First-principles data

Crystal  Space group  Theory  Remark  Alloy formation enthalpy from the P3m1 parent compounds TiSnSSe3 and ZrSnSSe3 [meV atom⁻¹]
S2 Se6 Sn2 Ti1 Zr1  No. 8  HSE06+D3(BJ)  doubtful: it includes the strain energy of another functional's geometry  2.308